Calculated properties

DFT-PBEsol run on Si₆C₅Ge (R3), V(Si)⁰ (site 1 of 4), 24-atom simulation cell (remark: doubtful: the moment doesn't fit the electron count, so bands are partly filled on this k-mesh) finished: total magnetic moment per cell = 1.172 μ_B, largest single-site spin moment (m_max) = 0.135 μ_B
DFT-r2SCAN run on ScGaN₂ (R-3m), V(Ga)⁰, 28-atom supercell under +1% (0001) biaxial strain ({111} of the parent cubic lattice) (remark: doubtful: the moment doesn't fit the electron count, so bands are partly filled on this k-mesh) finished: total magnetic moment per cell = 1.97 μ_B, largest single-site spin moment (m_max) = 0.198 μ_B
DFT-PBEsol run on CoNiAl₃ (R3m), Zn(Ni), doped with 14.3% zinc (remark: doubtful) finished: total magnetic moment per cell = 8.069 μ_B
revTPSS run on Sc2AsPO8 (I-4m2), neutral Sc vacancy (site 1 of 2), 36-atom cell finished: total magnetic moment per cell = 2.995 μ_B, largest single-site spin moment (m_max) = 0.401 μ_B
DFT-HSE06 run on Sn₂S₃Se (Ima2), Ga(Sn) (next to 4 S and 2 Se), 1/8 substitution (remark: doubtful) finished: total magnetic moment per cell = 0.000 μ_B, largest single-site spin moment (m_max) = 0.170 μ_B
DFT (LDA) run on ScSbTe₃, Pb(Sc) in a sheet, 1/4 substitution (remark: doubtful) finished: total magnetic moment per cell = 0.000 μ_B, largest single-site spin moment (m_max) = 0.000 μ_B
DFT-PBE run on In₅AlSb₆ (Pmm2), In(Sb)⁰ (site 3 of 4), 24-atom simulation cell (remark: doubtful) finished: total magnetic moment per cell = 0.161 μ_B, largest single-site spin moment (m_max) = 0.034 μ_B
DFT-r2SCAN run on antifluorite lithium sulfide, Cl(S), doped with 5% chlorine (remark: doubtful) finished: total magnetic moment per cell = 0.000 μ_B, largest single-site spin moment (m_max) = 0.000 μ_B
DFT-r2SCAN run on Cu2CoSnS4 (I-42m), neutral Sn vacancy, 32-atom cell (remark: doubtful: the moment doesn't fit the electron count, so bands are partly filled on this k-mesh) finished: total magnetic moment per cell = 2.296 μ_B, largest single-site spin moment (m_max) = 2.077 μ_B
DFT-PBEsol run on Cd4Hg2S3Se3 (P3m1), Ga substituting for Hg (next to 4 S), 25% Ga (remark: doubtful) finished: total magnetic moment per cell = 0.200 μ_B, largest single-site spin moment (m_max) = 0.096 μ_B
rev-vdW-DF2 run on Ge₅Si₃ (P3m1), V(Si)⁰ (site 2 of 3), 32-atom simulation cell finished: total magnetic moment per cell = 0.001 μ_B, largest single-site spin moment (m_max) = 0.000 μ_B
DFT-PBEsol run on IrCoCuAl3 (P4mm), neutral Co-on-Al antisite (next to 6 Al, 4 Co and 4 Ir), 24-atom cell (remark: doubtful) finished: total magnetic moment per cell = 4.136 μ_B
DFT-PBEsol run on YScTa2O8 (P2), neutral Sc interstitial, 24-atom cell finished: total magnetic moment per cell = 0.931 μ_B, largest single-site spin moment (m_max) = 0.166 μ_B
DFT-PBEsol run on orthorhombic barium orthosilicate (Pnma), La(Ba) (20-fold site), 1/8 substitution finished: total magnetic moment per cell = 1 μ_B
DFT-PBE run on Ca₃PCl₃ perovskite, C(P), 1/4 substitution finished: total magnetic moment per cell = 0.997 μ_B, largest single-site spin moment (m_max) = 0.277 μ_B
DFT (LDA) run on willemite-II Si3N4 (I-43d), Al substituting for Si, 4.17% Al finished: total magnetic moment per cell = 1 μ_B, largest single-site spin moment (m_max) = 0.082 μ_B
PBE+D3(BJ) run on HfZrS₄ (P-3m1), Nb(Zr), 1/9 substitution (remark: doubtful) finished: total magnetic moment per cell = 0.998 μ_B
SCAN run on KNa₂AsO₄ (I-42m), Sn(As), 1/4 substitution finished: total magnetic moment per cell = 1 μ_B, largest single-site spin moment (m_max) = 0.190 μ_B
PBE+D3(BJ) run on InGa₃Se₂S₂ (P3m1), I(S) (next to 3 In), 1/8 substitution (remark: doubtful: the moment doesn't fit the electron count, so bands are partly filled on this k-mesh) finished: total magnetic moment per cell = 0.766 μ_B, largest single-site spin moment (m_max) = 0.055 μ_B
PBE+D3 run on SnGeSe₄ (I-4), Al(Sn), doped with 12.5% aluminum (remark: doubtful) finished: total magnetic moment per cell = 0.000 μ_B, largest single-site spin moment (m_max) = 0.000 μ_B
DFT-PBEsol run on GaAlB₂N₄ (P3m1), Hg(Ga), 1/4 substitution (remark: doubtful) finished: total magnetic moment per cell = 0.004 μ_B, largest single-site spin moment (m_max) = 0.000 μ_B
vdW-DF2 run on Al₇P₃As₄ (C2), Ge(Al) (site 2 of 4), 1/14 substitution (remark: doubtful) finished: total magnetic moment per cell = 0.323 μ_B, largest single-site spin moment (m_max) = 0.052 μ_B
DFT (LDA) run on Li2TaSbO6 (R3), Ti substituting for Ta, 1 in 4 finished: total magnetic moment per cell = 1 μ_B, largest single-site spin moment (m_max) = 0.113 μ_B
DFT-r2SCAN run on InAl₃Ga₂N₆ (Cm), Eu(In), 1/4 substitution finished: total magnetic moment per cell = 6 μ_B, largest single-site spin moment (m_max) = 5.902 μ_B
DFT-PBEsol run on CuPt-ordered InGaSb2 (R3m), neutral Ga-on-Sb antisite (next to 1 Ga and 3 In), 28-atom cell (remark: doubtful) finished: total magnetic moment per cell = 0.158 μ_B, largest single-site spin moment (m_max) = 0.032 μ_B
DFT-r2SCAN run on CdMg3O4 (P-4m2), Cu substituting for Mg (site 2 of 2), 1 in 12 finished: total magnetic moment per cell = 1 μ_B, largest single-site spin moment (m_max) = 0.663 μ_B
WC run on α-LiH2N (I-4), neutral Li vacancy (4-fold site), 32-atom cell finished: total magnetic moment per cell = 1 μ_B, largest single-site spin moment (m_max) = 0.074 μ_B
BLYP run on SrTiO3 (P4/mmm), P substituting for O (site 2 of 2), under +1% of biaxial strain in the (001) plane, 1 in 18 finished: total magnetic moment per cell = 1 μ_B, largest single-site spin moment (m_max) = 0.337 μ_B
r²SCAN+D3(BJ) run on Al₂PAs (R3m), V(As)⁰, 28-atom supercell under +4.5% (0001) biaxial strain ({111} of the parent cubic lattice) finished: total magnetic moment per cell = 1 μ_B, largest single-site spin moment (m_max) = 0.067 μ_B
DFT-PBEsol run on Pb6Zn2S3Se5 (Pm), neutral Pb-on-S antisite (next to 3 Pb), 32-atom cell (remark: doubtful: the moment doesn't fit the electron count, so bands are partly filled on this k-mesh) finished: total magnetic moment per cell = 1.667 μ_B, largest single-site spin moment (m_max) = 0.256 μ_B
RPBE run on Si₃GeO₈ (C2), V(Si)⁰ (site 2 of 2), 24-atom simulation cell finished: total magnetic moment per cell = 4 μ_B, largest single-site spin moment (m_max) = 0.555 μ_B
mBJ run on InGaS₂ (Pmn2₁), V(Ga)⁰, 32-atom simulation cell (remark: doubtful) finished: total magnetic moment per cell = 1 μ_B